First-principles data

| crystal | symmetry | system | functional | result |
|---|---|---|---|---|
| Cu₈SnGe | P422 | +1% uniaxial strain along [110], other dimensions held | r²SCAN+SOC | DOS within ~0.2 eV of EF 0.239 states/eV per atom; strain energy per atom 0.771 meV per atom; uniaxial stress (+ tensile, − compressive) 1.730 GPa |
| Lu₂CuN₃ | Immm | - | SevenNet-0 (machine-learned potential) | wavenumber of the lowest-lying optical phonon at the Brillouin zone centre (negative if imaginary) 101.3 1/cm |